Simulation summary

[LAK on r²SCAN geometries] amorphous In-Zn mixed oxide with a molar In-to-Zn ratio of 1:2, In atom (bonded to 5 O and 1 H; to 5 O without the defect; 2.24 Å from the defect) at interstitial H (charge -1; as H on metal; nearest metals In at 1.9 Å, Zn at 2.0 Å, In at 2.2 Å, In at 3.2 Å and In at 3.2 Å) (remark: such values missed their lab check, which had only other elements; a learned potential made the glass; usually not the lowest form at this charge): QCC C_Q for In-115 = -230 MHz
[HSE06 on r²SCAN geometries] amorphous In-Zn mixed oxide with a molar In-to-Zn ratio of 2:1, In atom (bonded to 5 O at 2.06 to 2.34 Å), defect-free, quenched sample 3 (remark: such values missed their lab check, which had only other elements; a learned potential made the glass): QCC C_Q for In-115 = -253 MHz
[HSE06 on r²SCAN geometries] amorphous In-Zn mixed oxide with a molar In-to-Zn ratio of 5:1, In atom (bonded to 5 O; 3.22 Å from the defect) at interstitial H (charge -1; as H on metal; nearest metals In at 1.9 Å, In at 2.0 Å, Zn at 2.7 Å, In at 3.2 Å and In at 3.4 Å) (remark: such values missed their lab check, which had only other elements; a learned potential made the glass; usually not the lowest form at this charge): QCC C_Q for In-115 = -318 MHz
[r2SCAN meta-GGA] InGaZnO4 quenched into the amorphous state at 3 K ps⁻¹, In atom (bonded to 5 O at 2.10 to 2.25 Å), defect-free, quenched sample 6 (remark: such values missed their lab check, which had only other elements; a learned potential made the glass): QCC C_Q for In-115 = -229 MHz, EFG asymmetry parameter η = 0.77
[HSE06 on r²SCAN geometries] amorphous In-Ga mixed oxide with a molar In-to-Ga ratio of 1:2, In atom (bonded to 5 O at 2.09 to 2.24 Å), defect-free, quenched sample 5 (remark: such values missed their lab check, which had only other elements; a learned potential made the glass): QCC C_Q for In-115 = 343 MHz
[HSE06 on r²SCAN geometries] amorphous mixed oxide of indium, gallium and zinc in the atomic proportions 5:1:6, In atom (bonded to 5 O at 2.09 to 2.18 Å), defect-free, quenched sample 5 (remark: such values missed their lab check, which had only other elements; a learned potential made the glass): QCC C_Q for In-115 = 193 MHz
[HSE06 on r²SCAN geometries] amorphous In-Ga-Zn oxide (In:Ga:Zn = 4:2:3), In atom (bonded to 5 O; 3.61 Å from the defect) at an O vacancy (charge 0; the missing O was bonded to 2 In and 1 Zn; nearest metals In at 1.8 Å, Zn at 2.0 Å, In at 2.1 Å, In at 3.5 Å and Ga at 3.5 Å) (remark: such values missed their lab check, which had only other elements; a learned potential made the glass; the sign means little, as η is near 1): QCC C_Q for In-115 = 189 MHz
[HSE06 on r²SCAN geometries] amorphous mixed oxide of indium, gallium and zinc in the atomic proportions 5:1:3, In atom (bonded to 5 O at 2.05 to 2.57 Å), defect-free, quenched sample 5 (remark: such values missed their lab check, which had only other elements; a learned potential made the glass; the sign means little, as η is near 1): QCC C_Q for In-115 = -347 MHz
[r2SCAN meta-GGA] amorphous In-Ga oxide (In:Ga = 3:1), In atom (bonded to 6 O; to 5 O without the defect; 3.69 Å from the defect) at an O vacancy holding one H (charge +1; as H on metal; the missing O was bonded to 4 In; nearest metals In at 2.2 Å, In at 2.3 Å, In at 2.3 Å, In at 2.4 Å and In at 3.6 Å) (remark: such values missed their lab check, which had only other elements; a learned potential made the glass; the sign means little, as η is near 1): QCC C_Q for In-115 = 176 MHz, EFG asymmetry parameter η = 0.93
[LAK on r²SCAN geometries] amorphous mixed oxide of indium, gallium and zinc in the atomic proportions 2:1:3, In atom (bonded to 5 O; to 6 O without the defect; 2.60 Å from the defect) at an O vacancy holding one H (charge -1; as H on metal; the missing O was bonded to 3 In; nearest metals In at 2.1 Å, In at 2.6 Å, In at 2.6 Å, Ga at 2.6 Å and Ga at 3.1 Å) (remark: such values missed their lab check, which had only other elements; a learned potential made the glass; the structure isn't a minimum in HSE06; it may ionize in a larger cell; metals trap two of the electrons, and in HSE06 such forms are almost never as stable as charge +1): QCC C_Q for In-115 = 279 MHz
[r2SCAN meta-GGA] amorphous mixed oxide of indium, gallium and zinc in the atomic proportions 1:1:2, In atom (bonded to 5 O; to 6 O without the defect; 2.67 Å from the defect) at an O vacancy (charge 0; the missing O was bonded to 2 In, 1 Ga and 1 Zn; nearest metals Ga at 1.6 Å, In at 1.9 Å, Zn at 2.3 Å, In at 2.7 Å and Ga at 3.0 Å) (remark: such values missed their lab check, which had only other elements; a learned potential made the glass; includes a lasting rearrangement of the glass): QCC C_Q for In-115 = 365 MHz, EFG asymmetry parameter η = 0.70
[r2SCAN meta-GGA] amorphous In-Zn oxide (In:Zn = 1:1), In atom (bonded to 5 O; to 6 O without the defect; 2.60 Å from the defect) at an O vacancy (charge +2; the missing O was bonded to 4 In; nearest metals In at 2.6 Å, In at 2.7 Å, In at 2.7 Å, In at 2.8 Å and Zn at 3.4 Å) (remark: such values missed their lab check, which had only other elements; a learned potential made the glass; includes a lasting rearrangement of the glass): QCC C_Q for In-115 = -314 MHz, EFG asymmetry parameter η = 0.44
[HSE06 on r²SCAN geometries] amorphous mixed oxide of indium, gallium and zinc in the atomic proportions 2:3:1, In atom (neighbours O at 2.13, 2.14, 2.14, 2.21 and 2.21 Å; H at 1.92 Å; nearest metal Ga at 3.17 Å; 1.92 Å from the defect) at interstitial H (charge -1; as H on metal; nearest metals In at 1.9 Å, In at 1.9 Å, In at 2.8 Å, Ga at 3.0 Å and Ga at 3.1 Å) (remark: such values missed their lab check, which had only other elements; a learned potential made the glass; usually not the lowest form at this charge; includes a lasting rearrangement of the glass): QCC C_Q for In-115 = 132 MHz, EFG asymmetry parameter η = 0.44
[HSE06 on r²SCAN geometries] amorphous In-Ga oxide (In:Ga = 1:5), In atom (bonded to 5 O; 3.12 Å from the defect) at interstitial H (charge -1; as a hydroxyl; nearest metals Ga at 2.6 Å, Ga at 2.7 Å, Ga at 2.8 Å, Ga at 2.9 Å and Ga at 3.0 Å) (remark: such values missed their lab check, which had only other elements; a learned potential made the glass; metals trap two of the electrons, and in HSE06 such forms are almost never as stable as charge +1; includes a lasting rearrangement of the glass): QCC C_Q for In-115 = -160 MHz
[r2SCAN meta-GGA] amorphous In-Ga-Zn oxide (In:Ga:Zn = 3:1:1), In atom (neighbours O at 2.07, 2.14, 2.15, 2.19 and 2.34 Å; nearest metal In at 3.29 Å; 2.66 Å from the defect) at an O vacancy (charge +2; the missing O was bonded to 4 In; nearest metals In at 2.2 Å, In at 2.6 Å, In at 2.7 Å, In at 3.1 Å and In at 3.6 Å) (remark: such values missed their lab check, which had only other elements; a learned potential made the glass): QCC C_Q for In-115 = 142 MHz, EFG asymmetry parameter η = 0.40
[HSE06 on r²SCAN geometries] amorphous In-Zn mixed oxide with a molar In-to-Zn ratio of 1:5, In atom (bonded to 5 O; 2.90 Å from the defect) at interstitial H (charge +1; as a hydroxyl; nearest metals Zn at 2.3 Å, Zn at 2.3 Å, Zn at 2.6 Å, Zn at 2.6 Å and Zn at 2.7 Å) (remark: such values missed their lab check, which had only other elements; a learned potential made the glass): QCC C_Q for In-115 = 201 MHz
[LAK on r²SCAN geometries] amorphous mixed oxide of indium, gallium and zinc in the atomic proportions 3:2:1, In atom (bonded to 5 O; to 6 O without the defect; 2.83 Å from the defect) at an O vacancy holding two H (charge +2; as one H on metal and a hydroxyl; the missing O was bonded to 2 In, 1 Ga and 1 Zn; nearest metals Zn at 1.8 Å, Ga at 1.9 Å, In at 2.8 Å, In at 2.8 Å and In at 3.2 Å) (remark: such values missed their lab check, which had only other elements; a learned potential made the glass): QCC C_Q for In-115 = 294 MHz
[HSE06 on r²SCAN geometries] amorphous mixed oxide of indium, gallium and zinc in the atomic proportions 4:1:1, In atom (bonded to 5 O; to 6 O without the defect; 2.16 Å from the defect) at an O vacancy with one H 2.9 Å away (charge -1; as H on metal; the missing O was bonded to 3 In and 1 Zn; the metals nearest to the vacant site are In at 1.9 Å, In at 2.1 Å, Zn at 2.2 Å, In at 2.2 Å and In at 3.6 Å) (remark: such values missed their lab check, which had only other elements; a learned potential made the glass; it may ionize in a larger cell; metals trap two of the electrons, and in HSE06 such forms are almost never as stable as charge +1; the sign means little, as η is near 1): QCC C_Q for In-115 = 150 MHz
[r2SCAN meta-GGA] In2O3 in the amorphous phase, In atom (bonded to 5 O and 1 H; to 6 O without the defect; 1.96 Å from the defect) at an O vacancy with one H 3.3 Å away (charge -1; as H on metal; the missing O was bonded to 3 In; the metals nearest to the vacant site are In at 1.4 Å, In at 1.9 Å, In at 2.3 Å, In at 3.1 Å and In at 3.8 Å) (remark: such values missed their lab check, which had only other elements; a learned potential made the glass; metals trap two of the electrons, and in HSE06 such forms are almost never as stable as charge +1): QCC C_Q for In-115 = 293 MHz, EFG asymmetry parameter η = 0.38
[r2SCAN meta-GGA] amorphous mixed oxide of indium, gallium and zinc in the atomic proportions 1:2:1, In atom (bonded to 6 O at 2.05 to 2.38 Å), defect-free, quenched sample 8 (remark: such values missed their lab check, which had only other elements; a learned potential made the glass; the sign means little, as η is near 1): QCC C_Q for In-115 = 195 MHz, EFG asymmetry parameter η = 0.93
[r2SCAN meta-GGA] amorphous In-Ga-Zn oxide (In:Ga:Zn = 1:1:4), In atom (bonded to 4 O at 2.03 to 2.10 Å), defect-free, quenched sample 5 (remark: such values missed their lab check, which had only other elements; a learned potential made the glass): QCC C_Q for In-115 = -183 MHz, EFG asymmetry parameter η = 0.51
[HSE06 on r²SCAN geometries] amorphous In-Ga oxide (In:Ga = 2:1), In atom (bonded to 5 O; to 6 O without the defect; 2.36 Å from the defect) at interstitial H (charge -1; as a hydroxyl; nearest metals In at 2.4 Å, Ga at 2.4 Å, In at 2.6 Å, In at 2.6 Å and In at 3.1 Å) (remark: such values missed their lab check, which had only other elements; a learned potential made the glass; metals trap two of the electrons, and in HSE06 such forms are almost never as stable as charge +1; includes a lasting rearrangement of the glass; the sign means little, as η is near 1): QCC C_Q for In-115 = 161 MHz
[HSE06 on r²SCAN geometries] amorphous mixed oxide of indium, gallium and zinc in the atomic proportions 1:3:6, In atom (bonded to 6 O at 2.11 to 2.37 Å), defect-free, quenched sample 6 (remark: such values missed their lab check, which had only other elements; a learned potential made the glass): QCC C_Q for In-115 = 199 MHz
[r2SCAN meta-GGA] amorphous mixed oxide of indium, gallium and zinc in the atomic proportions 10:1:1, In atom (bonded to 6 O; 2.99 Å from the defect) at interstitial H (charge -1; as H on metal; nearest metals In at 1.9 Å, In at 2.0 Å, Zn at 2.5 Å, In at 3.0 Å and In at 3.6 Å) (remark: such values missed their lab check, which had only other elements; a learned potential made the glass; usually not the lowest form at this charge): QCC C_Q for In-115 = 238 MHz, EFG asymmetry parameter η = 0.24